Compound & Symmetry & Theory & Magnetic moment [μ_B/atom] \\
\hline
VMnTe3 & P-31c, no. 163 & r2SCAN & 1.21 \\
SrH(OH) & P4/nmm & r2SCAN & 0.00 \\
Sc3Ni2Zn3 & Cmcm & r2SCAN & 0.00 \\
wolframite-type manganese molybdate & - & r2SCAN & 0.00 \\
In2Ni2Th & P4/nmm, no. 129 & r2SCAN & 0.00 \\
C2H9P2O6N & P-1, no. 2 & r2SCAN+rVV10 & 0.00 \\
HfB2O5 & P21/c & r2SCAN & 0.00 \\
La2Al7 & P-3m1 & r2SCAN & 0.00 \\